{"formula": "SiH3N(CH3)2* scission to SiH2N(CH3)2* + H* on Si-terminated PtSi (011) (axis convention b < a < c) precovered by 15.8 Si nm⁻²", "case": "1.58 nm² surface supercell", "xc": "rev-vdW-DF2", "remark": "this method missed its lab check on clean surfaces' barriers; the surface itself rearranges; the search may have missed a lower arrangement of the layer", "activation barrier relative to the adsorbed reactant [eV]": 0.74, "apparent activation barrier, referenced to the gas-phase reactant [eV]": -0.28}
{"formula": "dissociation of adsorbed CH3OH into adsorbed CH3 and OH on Rh(211) with 1.7 cyclopentadienyl (Cp) per nm² already adsorbed", "case": "1.78 nm² surface supercell", "xc": "optB88-vdW//rev-vdW-DF2", "remark": "the same calculation in rev-vdW-DF2 missed its lab check on clean surfaces' barriers; the layer rearranges into a higher form than its reference, and a lower one may exist; the search may have missed a lower arrangement of the layer", "activation barrier relative to the adsorbed reactant [eV]": 1.65, "reverse activation barrier from the separately adsorbed products [eV]": 2.52, "apparent activation barrier, referenced to the gas-phase reactant [eV]": 0.89}
{"formula": "reaction Ru(acac)(CO)2* → Ru(CO)2* + acac* on Al/Ru-terminated RuAl(110)", "case": "acac: acetylacetonate", "xc": "optB88-vdW//rev-vdW-DF2", "remark": "the same calculation in rev-vdW-DF2 missed its lab check; DFT didn't follow the whole path", "activation barrier relative to the adsorbed reactant [eV]": 0.89}
{"formula": "SiH2I2* → SiHI2* + H* on Co/Si-terminated CoSi(100) with 3.4 preadsorbed CH2CHCH2 per nm²", "case": "1.17 nm² surface supercell", "xc": "RPBE//rev-vdW-DF2", "remark": "the layer rearranges into a higher form than its reference, and a lower one may exist; it may split as it lands; the reactant is unbound in this method, so this means little; the top lies below the separated reactants or products", "activation barrier relative to the adsorbed reactant [eV]": -0.18}
{"formula": "reaction AlH3(N(CH3)3)* → AlH2(N(CH3)3)* + H* on Mo(110) precovered with 5.3 I per nm²", "case": "1.12 nm² surface supercell", "xc": "r2SCAN+rVV10//rev-vdW-DF2", "remark": "the same calculation in rev-vdW-DF2 missed its lab check on clean surfaces' barriers; it may split as it lands", "activation barrier relative to the adsorbed reactant [eV]": 0.29}
{"formula": "Si2Cl6* → SiCl2SiCl3* + Cl* on Ni/Si-terminated NiSi(111) with 1.3 iPr-amd per nm²", "case": "1.54 nm² cell, iPr-amd: N,N'-diisopropylacetamidinate", "xc": "RPBE//rev-vdW-DF2", "remark": "the reactant is unbound in this method, so this means little", "activation barrier relative to the adsorbed reactant [eV]": 0.78}
{"formula": "TaCl5(a) → TaCl4(a) + Cl(a) on Al-terminated Al3Ta(110) predosed to a coverage of 17.9 Ta atoms/nm²", "case": "1.4 nm² surface supercell", "xc": "r2SCAN+rVV10//rev-vdW-DF2", "remark": "the same calculation in rev-vdW-DF2 missed its lab check on clean surfaces' barriers; an adsorbed state may be short-lived; it may split as it lands; further bonds break past the saddle", "activation barrier relative to the adsorbed reactant [eV]": 0.01}
{"formula": "CH2C(CH)NH* → CH2C(CH)N* + H*, Al/Cu-terminated θ-CuAl2(101)", "xc": "RPBE//rev-vdW-DF2", "remark": "a pose that displaces a surface atom is lower", "activation barrier relative to the adsorbed reactant [eV]": 1.34}
{"formula": "H loss from cyclo[C(CH2CH3)(O)CHCCHCH]* to the surface, giving cyclo[C(CH2CH3)(O)CHCCCH]* + H*, on Ir(100)", "xc": "rev-vdW-DF2", "remark": "this method missed its lab check", "activation barrier relative to the adsorbed reactant [eV]": 0.49}
{"formula": "the reaction HCN* → CH* + N* on Al-terminated Ni2Al3(10-11)", "xc": "RPBE//rev-vdW-DF2", "activation barrier relative to the adsorbed reactant [eV]": 1.37, "apparent activation barrier, referenced to the gas-phase reactant [eV]": -0.36}
{"formula": "W(CO)3(a) → W(CO)2(a) + CO(a) on the tungsten (110) surface", "xc": "r2SCAN+rVV10//rev-vdW-DF2", "remark": "the same calculation in rev-vdW-DF2 missed its lab check; only an estimate, as no saddle converged", "activation barrier relative to the adsorbed reactant [eV]": 0.63}
{"formula": "surface reaction CH3OH_ads → CH2OH_ads + H_ads on Ru(0001) with 5.9 × 10¹⁴ cm⁻² of preadsorbed CH3", "case": "1.02 nm² surface supercell", "xc": "optB88-vdW//rev-vdW-DF2", "remark": "the same calculation in rev-vdW-DF2 missed its lab check on clean surfaces' barriers", "activation barrier relative to the adsorbed reactant [eV]": 0.80, "reverse activation barrier from the separately adsorbed products [eV]": 1.03, "coverage-induced shift of the transition-state energy from its clean-surface value, both relative to the gas phase [eV]": 0.18}
{"formula": "the reaction SiH4* → SiH3* + H* on Ru/Si-terminated CsCl-type RuSi(110) precovered with 8.2 Cl per nm²", "case": "0.97 nm² cell", "xc": "r2SCAN+rVV10//rev-vdW-DF2", "remark": "the same calculation in rev-vdW-DF2 missed its lab check on clean surfaces' barriers; the surface itself rearranges; the layer has a lower arrangement that the search missed; the layer rearranges into a higher form than its reference, and a lower one may exist; the search may have missed a lower arrangement of the layer", "activation barrier relative to the adsorbed reactant [eV]": 0.39}
{"formula": "CH2NH* → CH2* + NH* on Si/Ti-terminated Ti5Si3(0001)", "xc": "r2SCAN+rVV10//rev-vdW-DF2", "remark": "the same calculation in rev-vdW-DF2 missed its lab check; run without spin, with rev-vdW-DF2's change with spin added; the program warned about an electronic state", "activation barrier relative to the adsorbed reactant [eV]": 0.83, "apparent activation barrier, referenced to the gas-phase reactant [eV]": -2.18}
{"formula": "reaction NiCp(NO)* → Ni(NO)* + (Cp)* on Si-terminated NiSi2(111) precovered with 5.2 I per nm²", "case": "1.15 nm² surface supercell", "xc": "optB88-vdW//rev-vdW-DF2", "remark": "the same calculation in rev-vdW-DF2 missed its lab check on clean surfaces' barriers; an adsorbed state may be short-lived", "activation barrier relative to the adsorbed reactant [eV]": 0.77}
{"formula": "IrF6* → IrF5* + F* on Al/Ir-terminated IrAl(110) with 6.8 preadsorbed CH3 per nm²", "case": "1.02 nm² surface supercell", "xc": "rev-vdW-DF2", "remark": "this method missed its lab check on clean surfaces' barriers; an adsorbed state may be short-lived; the saddle has no imaginary mode on a rigid slab", "activation barrier relative to the adsorbed reactant [eV]": 0.05}